Task: estimate the scalar-relativistic ωB97M-V result for the C + S system (two neutral atoms in free space) (lowest electronic state found, head-on collision, by centre-of-mass energy) (remark: not checked against measurements).
Answer: internuclear separation at closest approach for E = 1000 eV 0.3022 angstrom

Task: estimate the scalar-relativistic MP2 result for the Y + Tl system (two neutral atoms in free space) (lowest electronic state found, head-on collision, by centre-of-mass energy) (remark: not checked against measurements).
Answer: internuclear separation at closest approach for E = 300 eV 0.982 angstrom, internuclear separation at closest approach for E = 1000 eV 0.733 angstrom and internuclear separation at closest approach for E = 3000 eV 0.532 angstrom

Q: What does scalar-relativistic CCSD(T) give for the Si + Cd system (two neutral atoms in free space) (lowest electronic state found, head-on collision, by centre-of-mass energy) (remark: not checked against measurements)?
A: The internuclear separation at closest approach for E = 1 eV is 1.996 angstrom, the internuclear separation at closest approach for E = 3 eV is 1.827 angstrom, the internuclear separation at closest approach for E = 10 eV is 1.566 angstrom, the internuclear separation at closest approach for E = 30 eV is 1.294 angstrom, the internuclear separation at closest approach for E = 100 eV is 1.016 angstrom and the internuclear separation at closest approach for E = 300 eV is 0.787 angstrom.

Q: What does scalar-relativistic ωB97M-V give for an isolated pair of neutral Be and Tc atoms (lowest electronic state found, head-on collision, by centre-of-mass energy) (remark: not checked against measurements)?
A: The internuclear separation at closest approach for E = 1 eV is 1.584 angstrom, the internuclear separation at closest approach for E = 3 eV is 1.448 angstrom, the internuclear separation at closest approach for E = 10 eV is 1.223 angstrom, the internuclear separation at closest approach for E = 30 eV is 0.999 angstrom, the internuclear separation at closest approach for E = 100 eV is 0.757 angstrom and the internuclear separation at closest approach for E = 300 eV is 0.543 angstrom.

Q: What does scalar-relativistic PBE0 give for the Cr + Pd system (two neutral atoms in free space) (lowest electronic state found, head-on collision, by centre-of-mass energy) (remark: not checked against measurements)?
A: The internuclear separation at closest approach for E = 1000 eV is 0.600 angstrom and the internuclear separation at closest approach for E = 3000 eV is 0.4184 angstrom.

Q: What does scalar-relativistic LDA give for the Co + Au system (two neutral atoms in free space) (lowest electronic state found, head-on collision, by centre-of-mass energy) (remark: not checked against measurements)?
A: The internuclear separation at closest approach for E = 1 eV is 1.766 angstrom, the internuclear separation at closest approach for E = 3 eV is 1.693 angstrom, the internuclear separation at closest approach for E = 10 eV is 1.541 angstrom, the internuclear separation at closest approach for E = 30 eV is 1.345 angstrom, the internuclear separation at closest approach for E = 100 eV is 1.095 angstrom and the internuclear separation at closest approach for E = 300 eV is 0.869 angstrom.

Task: estimate the scalar-relativistic PBE0 result for the Be + Ga system (two neutral atoms in free space) (lowest electronic state found, head-on collision, by centre-of-mass energy) (remark: not checked against measurements).
Answer: internuclear separation at closest approach for E = 1 eV 1.753 angstrom, internuclear separation at closest approach for E = 3 eV 1.537 angstrom, internuclear separation at closest approach for E = 10 eV 1.256 angstrom, internuclear separation at closest approach for E = 30 eV 0.965 angstrom, internuclear separation at closest approach for E = 100 eV 0.692 angstrom and internuclear separation at closest approach for E = 300 eV 0.4921 angstrom

Q: What does scalar-relativistic Hartree-Fock give for the Br + Pt system (two neutral atoms in free space) (lowest electronic state found, head-on collision, by centre-of-mass energy) (remark: not checked against measurements)?
A: The internuclear separation at closest approach for E = 300 eV is 0.938 angstrom, the internuclear separation at closest approach for E = 1000 eV is 0.694 angstrom and the internuclear separation at closest approach for E = 3000 eV is 0.511 angstrom.